First-principles data

r2SCAN+SOC predicts that V$_{3}$Si (trivanadium silicide) in P4/mmm has a density of states within about 0.2 eV of the Fermi level of 0.858 states/eV per atom and a mean Fermi velocity of 2.464 10⁵ m/s.